{"formula": "ZnGa2GeN4", "sg": "I-42m", "case": "Ga on Zn's site", "xc": "HSE06", "(+/0) defect level above the top of the valence band [eV]": 2.96, "(+/0) defect level below the bottom of the conduction band [eV]": 0.03}
{"formula": "C", "sg": "Fd-3m", "case": "Al on C's site next to B on C's site", "xc": "HSE06", "(+/0) defect level above the top of the valence band [eV]": 0.04, "(+/0) defect level below the bottom of the conduction band [eV]": 5.26, "(0/−) defect level above the top of the valence band [eV]": 2.23, "(0/−) defect level below the bottom of the conduction band [eV]": 3.08, "(−/2−) defect level above the top of the valence band [eV]": 4.11, "(−/2−) defect level below the bottom of the conduction band [eV]": 1.20}
{"formula": "wurtzite-stannite Cu2HgSiS4", "case": "N_S, crystallographic site 2a located at 0, 0.36, 0.09", "xc": "DD-RSH-CAM", "remark": "further charges may be stable", "(0/−) defect level above the top of the valence band [eV]": 1.27, "(0/−) defect level below the bottom of the conduction band [eV]": 0.87}
{"formula": "MgO", "sg": "Fm-3m", "case": "Ga on Mg's site", "xc": "PBE0", "(+/−) defect level above the top of the valence band [eV]": 6.07}
{"formula": "Ruddlesden-Popper Sr2HfO4", "case": "Li_Sr", "xc": "DD-RSH-CAM", "remark": "further charges may be stable; The perfect crystal gains by a distortion that a defect or a carrier set off in another calculation, so it is probably unstable at 0 K, and these numbers are for the undistorted form", "(+/−) defect level above the top of the valence band [eV]": 2.02, "(+/−) defect level below the bottom of the conduction band [eV]": 4.69}
{"formula": "Ca2ZnO3", "sg": "Cmc2_1", "case": "Li_Ca", "xc": "HSE06", "remark": "further charges may be stable", "(+/0) defect level above the top of the valence band [eV]": 0.63, "(+/0) defect level below the bottom of the conduction band [eV]": 3.44, "(0/−) defect level above the top of the valence band [eV]": 0.67, "(0/−) defect level below the bottom of the conduction band [eV]": 3.40}
{"formula": "wurtzite aluminium nitride", "sg": "P6_3mc", "case": "N_i–O_N", "xc": "r²SCAN", "remark": "O_N–N_i(-2) has rearranged away from the named sites", "(0/2−) defect level above the top of the valence band [eV]": 2.70}
{"formula": "zinc-blende SiGe", "sg": "F-43m", "case": "interstitial F next to interstitial F, an ordered alloy", "xc": "r²SCAN", "remark": "F_i–F_i(0) can rearrange into a lower defect; at or just beyond a band edge in HSE06", "(0/2−) defect level above the top of the valence band [eV]": 0.87}
{"formula": "Ru2Si3", "sg": "Pbcn", "case": "N on Si's site, site 8d at 0.13 0.4 0.4", "xc": "r2SCAN with HSE06 band edges", "remark": "further charges may be stable", "(+/−) defect level above the top of the valence band [eV]": 0.51, "(+/−) defect level below the bottom of the conduction band [eV]": 0.59, "(−/3−) defect level above the top of the valence band [eV]": 0.66, "(−/3−) defect level below the bottom of the conduction band [eV]": 0.44}
{"formula": "NbO(AsO4)", "sg": "P4/n", "case": "H_i", "xc": "DD-RSH-CAM", "(+/0) defect level above the top of the valence band [eV]": 4.47, "(+/0) defect level below the bottom of the conduction band [eV]": 1.86, "(0/−) defect level above the top of the valence band [eV]": 5.76, "(0/−) defect level below the bottom of the conduction band [eV]": 0.57}
{"formula": "InSiTe", "sg": "R-3m", "case": "F_Te", "xc": "HSE06", "(+/−) defect level above the top of the valence band [eV]": 0.69, "(+/−) defect level below the bottom of the conduction band [eV]": 0.21}
{"formula": "InTe", "sg": "R3m", "case": "I on Te's site, site 3a at 0 0 0.49", "xc": "HSE06", "(+/−) defect level above the top of the valence band [eV]": 0.79, "(+/−) defect level below the bottom of the conduction band [eV]": 0.23}
{"formula": "K2AgSbS4", "sg": "Pnn2", "case": "F_S, Wyckoff position 4c at (0.04, 0.8, 0.32)", "xc": "r2SCAN+rVV10 with HSE06 band edges", "(+/−) defect level above the top of the valence band [eV]": 0.76, "(+/−) defect level below the bottom of the conduction band [eV]": 1.45}
{"formula": "Ga5As3S3", "sg": "Pmm2", "case": "Ni_Ga, crystallographic site 1a located at 0, 0, 0", "xc": "r2SCAN with HSE06 band edges", "(0/−) defect level above the top of the valence band [eV]": 0.48, "(0/−) defect level below the bottom of the conduction band [eV]": 1.23, "(−/2−) defect level above the top of the valence band [eV]": 1.33, "(−/2−) defect level below the bottom of the conduction band [eV]": 0.38}
{"formula": "chalcopyrite cadmium germanium diarsenide", "case": "V_Cd", "xc": "r2SCAN+rVV10 with HSE06 band edges", "(0/−) defect level above the top of the valence band [eV]": 0.01, "(0/−) defect level below the bottom of the conduction band [eV]": 0.51, "(−/2−) defect level above the top of the valence band [eV]": 0.05, "(−/2−) defect level below the bottom of the conduction band [eV]": 0.47}
{"formula": "lanthanum pyrosilicate", "sg": "P1", "case": "Si_i", "xc": "r2SCAN with HSE06 band edges", "remark": "further charges may be stable", "(4+/2+) defect level above the top of the valence band [eV]": 3.46, "(4+/2+) defect level below the bottom of the conduction band [eV]": 2.70, "(2+/+) defect level above the top of the valence band [eV]": 4.55, "(2+/+) defect level below the bottom of the conduction band [eV]": 1.61, "(+/0) defect level above the top of the valence band [eV]": 4.67, "(+/0) defect level below the bottom of the conduction band [eV]": 1.49}
{"formula": "La2MgNiO6", "sg": "R-3", "case": "Mg_Ni", "xc": "HSE06", "remark": "further charges may be stable", "(0/2−) defect level above the top of the valence band [eV]": 0.79, "(0/2−) defect level below the bottom of the conduction band [eV]": 1.89}
{"formula": "Cu2InAlS4", "sg": "I-4", "case": "F_S", "xc": "HSE06", "remark": "further charges may be stable", "(+/−) defect level above the top of the valence band [eV]": 1.32, "(+/−) defect level below the bottom of the conduction band [eV]": 0.75}
{"formula": "AgP15", "sg": "P-1", "case": "Se_P, Wyckoff site 2i, x = 0.37, y = 0.55, z = 0.63", "xc": "HSE06", "(+/0) defect level above the top of the valence band [eV]": 1.28, "(+/0) defect level below the bottom of the conduction band [eV]": 0.36, "(0/−) defect level above the top of the valence band [eV]": 1.30, "(0/−) defect level below the bottom of the conduction band [eV]": 0.34}
{"formula": "ferroelectric orthorhombic zirconium oxide", "case": "B_Zr", "xc": "r2SCAN with HSE06 band edges", "(2+/+) defect level above the top of the valence band [eV]": 0.83, "(2+/+) defect level below the bottom of the conduction band [eV]": 4.67, "(+/−) defect level above the top of the valence band [eV]": 1.16, "(+/−) defect level below the bottom of the conduction band [eV]": 4.33}
{"formula": "alpha-quartz silicon(IV) oxide", "case": "Mg_Si–Hf_Si", "xc": "PBE0", "remark": "the host may rearrange around Hf_Si–Mg_Si(0)", "(0/−) defect level above the top of the valence band [eV]": 3.97}
{"formula": "cubic gallium(III) antimonide", "case": "Ga_Sb–Ga_Sb", "xc": "r²SCAN", "(2−/3−) defect level above the top of the valence band [eV]": 0.44}
{"formula": "sodium hydrogen phosphoramidate", "sg": "P6_3", "case": "C_O", "xc": "HSE06", "(+/0) defect level above the top of the valence band [eV]": 2.29, "(+/0) defect level below the bottom of the conduction band [eV]": 4.78, "(0/−) defect level above the top of the valence band [eV]": 5.57, "(0/−) defect level below the bottom of the conduction band [eV]": 1.49, "(−/2−) defect level above the top of the valence band [eV]": 5.61, "(−/2−) defect level below the bottom of the conduction band [eV]": 1.45}
{"formula": "beta-trisilicon tetranitride", "case": "P_Si–B_Si", "xc": "PBE0", "remark": "some electrons of B_Si–P_Si(-4) may be the host's own; B_Si–P_Si(-4) may not be converged", "(2−/4−) defect level above the top of the valence band [eV]": 6.00}
{"formula": "Ga2Te5", "sg": "I4/m", "case": "N on Te's site, site 8h at 0.19 0.33 0", "xc": "HSE06", "(0/−) defect level above the top of the valence band [eV]": 0.01, "(0/−) defect level below the bottom of the conduction band [eV]": 1.50}
{"formula": "ZrCoBi", "sg": "F-43m", "case": "interstitial H", "xc": "r2SCAN with HSE06 band edges", "remark": "further charges may be stable", "(+/−) defect level above the top of the valence band [eV]": 1.22, "(+/−) defect level below the bottom of the conduction band [eV]": 0.09}
{"formula": "In4As3P", "sg": "Pmm2", "case": "Mg on In's site, site 1b at 0 0.5 0.02", "xc": "r2SCAN+rVV10 with HSE06 band edges", "(0/−) defect level above the top of the valence band [eV]": 0.02, "(0/−) defect level below the bottom of the conduction band [eV]": 0.62}
{"formula": "Cu2SiSe3", "sg": "Cc", "case": "H_i", "xc": "HSE06", "(+/−) defect level above the top of the valence band [eV]": 0.38, "(+/−) defect level below the bottom of the conduction band [eV]": 1.01}
{"formula": "Cu2MgSiSeS3", "sg": "Cm", "case": "V_Cu", "xc": "HSE06", "(0/−) defect level above the top of the valence band [eV]": 0.17, "(0/−) defect level below the bottom of the conduction band [eV]": 2.52}
{"formula": "defect chalcopyrite CdAl2Te4", "sg": "I-4", "case": "V_Cd", "xc": "HSE06", "remark": "further charges may be stable", "(2+/0) defect level above the top of the valence band [eV]": 0.16, "(2+/0) defect level below the bottom of the conduction band [eV]": 2.42, "(0/−) defect level above the top of the valence band [eV]": 0.56, "(0/−) defect level below the bottom of the conduction band [eV]": 2.01, "(−/2−) defect level above the top of the valence band [eV]": 0.90, "(−/2−) defect level below the bottom of the conduction band [eV]": 1.67}
{"formula": "beryllium monoxide", "sg": "P4_2/mnm", "case": "Li_i", "xc": "HSE06", "(+/0) defect level above the top of the valence band [eV]": 7.72, "(+/0) defect level below the bottom of the conduction band [eV]": 1.42}
{"formula": "silicon(IV) selenide", "sg": "I-42d", "case": "Si_Se", "xc": "HSE06", "(−/2−) defect level above the top of the valence band [eV]": 3.08, "(−/2−) defect level below the bottom of the conduction band [eV]": 0.19}